1. bare amorphous HfO2 plus 10.0 HF/nm², recoil ejection of H from the surface, H bonded to 1 surface F atom and 2.12 Å lower than the highest atom, initial velocity along the outward normal, 1.19 nm² supercell, T = 0 K: r2SCAN molecular dynamics (remark: not checked against measurements; a learned potential made the glass) estimated asymptotic outward kinetic energy of H for an initial recoil energy of 7.709 eV 0.11 eV, estimated asymptotic outward kinetic energy of H for an initial recoil energy of 8.714 eV 1.53 eV
2. bare p(2×2) buckled-dimer (100) surface of silicon modified by adding 6.8 HF per square nanometer, recoil ejection of H from the surface, H bonded to 1 surface Si atom and 1.88 Å lower than the highest atom, initial velocity along the outward normal, 1.18 nm² supercell, T = 0 K: r2SCAN molecular dynamics (remark: not checked against measurements) estimated asymptotic outward kinetic energy of H for an initial recoil energy of 3.729 eV 0.14 eV, estimated asymptotic outward kinetic energy of H for an initial recoil energy of 5.211 eV 1.63 eV